First-principles data

With r2SCAN, we obtain for the Sr-Ag-Au-Ga compound Sr2AgAu3Ga4 (space group P-4m2, #115) a mean atoms-in-molecules (AIM) charge on Sr of 1.44 e, a mean atoms-in-molecules (AIM) charge on Ag of -0.43 e, a mean atoms-in-molecules (AIM) charge on Au of -1.17 e and a mean atoms-in-molecules (AIM) charge on Ga of 0.26 e.